C10H12BrNO3 [#4] by r2SCAN+rVV10 => energy above hull 269 meV/atom, cohesive energy 4.69 eV/atom, density 1.77 g/cm³
W2Mn3Fe [#194] by r²SCAN => mean Bader basin volume (W) 16.6 Å³, mean Bader basin volume (Mn) 11.0 Å³, mean Bader basin volume (Fe) 11.9 Å³
CuMnPtO6 [#15] by r2SCAN+U => site moments (Cu) 0.80 μB, site moments (Mn) -2.60 μB, site moments (Pt) 0.36 μB
BaNpNbO6 [#163] by r²SCAN => site moments (Np) 1.80 μB, site moments (O) -0.03 μB
CdIn2GeAs4 [#121] by r2SCAN+rVV10 => electrons per atom (filled shells, Cd 4d) 10, band centre from the valence band top (filled shells, Cd 4d) -8.50 eV, electrons per atom (filled shells, In 5s) 1.1, band centre from the valence band top (filled shells, In 5s) -6.11 eV, electrons per atom (filled shells, In 5p) 1.7, electrons per atom (filled shells, Ge 4s) 1.3
Hf6MnGe2 [#189] by r²SCAN => volume 19 Å³ per atom
Ag2Sc2PaS6 [#12] by r²SCAN => electron density of states mass 5.4 m_e, effective density of conduction states at 300 K 3.2e+20 per cm³, distance to the next conduction band of its spin 0.00 eV, hole mass 9.6 m_e, hole density of states mass 6.9 m_e, effective density of valence states at 300 K 4.6e+20 per cm³
C10H11NO4 [#2] by r2SCAN+rVV10 => electrons per atom (filled shells, C 2p) 2.8, band centre from the valence band top (filled shells, C 2p) -3.87 eV, electrons per atom (filled shells, H 1s) 0.7, band centre from the valence band top (filled shells, H 1s) -4.43 eV, electrons per atom (filled shells, O 2p) 4.4, band centre from the valence band top (filled shells, O 2p) -2.87 eV
KAuTe2 [P4/mbm] by r2SCAN+rVV10 => hole mass (in the ab plane) 0.74 m_e
MgSc2SnO6 [#146] by r²SCAN => shear modulus 83.7 GPa, Young's modulus 216 GPa, Poisson ratio 0.29, density 4.75 g/cm³, hydrostatic bulk modulus 170 GPa, universal anisotropy index 0.11
Ca5Co2Sc2O12 [#5] by r2SCAN+U => largest spin moment within a sphere 1.02 μB, best other order less best altermagnet -0.2 meV per magnetic atom
Gd2(C2O4)(HPO3)2·4H2O [#2] by r²SCAN => bulk over shear modulus 1.96, longitudinal sound speed 4.77 km/s, transverse sound speed 2.63 km/s, mean sound speed 2.93 km/s, Debye temperature 397 K, minimum lattice thermal conductivity 1.2 W/(m K)
Cs4InBr6 [#128] by r2SCAN+rVV10 => net moment 0.0 μB per atom
Zr6FeS2 [#58] by r²SCAN => electrons per atom (filled shells, Zr 4d) 3.1, band centre from the Fermi level (filled shells, Zr 4d) -1.81 eV, electrons per atom (filled shells, Fe 3d) 6.7, band centre from the Fermi level (filled shells, Fe 3d) -2.26 eV, electrons per atom (filled shells, S 3p) 4.5, band centre from the Fermi level (filled shells, S 3p) -5.70 eV
Y5AgSi2 [#140] by r²SCAN => elastic constant (C11) 127 GPa, elastic constant (C12) 32.3 GPa, elastic constant (C13) 43.6 GPa, elastic constant (C33) 102 GPa, elastic constant (C44) 24.3 GPa, elastic constant (C66) 36.2 GPa
Ag2GeTeO6 [#163] by r²SCAN => elastic constant (C11) 211 GPa, elastic constant (C12) 129 GPa, elastic constant (C13) 71.1 GPa, elastic constant (C33) 148 GPa, elastic constant (C44) 1.4 GPa, elastic constant (C15) 1.1 GPa
BaInSn6 [#38] by r²SCAN => resistivity times mean free path along worst axis 26.9 ×10⁻¹⁶ Ω m²
C12H8Hg2I4N6 [P-1] by r2SCAN+rVV10 => elastic constant (C24) -4.2 GPa, elastic constant (C25) 1.3 GPa, elastic constant (C26) -4.2 GPa, elastic constant (C34) 2.1 GPa, elastic constant (C35) 0.1 GPa, elastic constant (C36) 0.2 GPa
PdTe4 [Pmna] by r2SCAN+rVV10 => elastic constant (C55) 35.2 GPa, elastic constant (C66) 8.7 GPa
NiGe [#191] by r²SCAN => interband ε2 (3 eV) 7.2, interband ε2 (5 eV) 11
La3In4Ga2 [#12] by r²SCAN => states at the Fermi level per eV per atom of its element (La 5d) 0.97, states at the Fermi level per eV per atom of its element (La 4f) 0.064, states at the Fermi level per eV per atom of its element (In 5s) 0.013, states at the Fermi level per eV per atom of its element (In 5p) 0.24, states at the Fermi level per eV per atom of its element (Ga 4s) 0.011, states at the Fermi level per eV per atom of its element (Ga 4p) 0.20
WFe4Pt5 [#123] by r²SCAN => largest spin moment within a sphere 3.29 μB
FeRu6Al5 [#65] by r²SCAN => net moment 0.0 μB per atom
Mg3Fe4Mo6O24 [#2] by r2SCAN+U => electron density of states mass 7.1 m_e, effective density of conduction states at 300 K 4.7e+20 per cm³, distance to the next conduction band of its spin 0.00 eV, hole mass 32 m_e, hole density of states mass 12 m_e, effective density of valence states at 300 K 1e+21 per cm³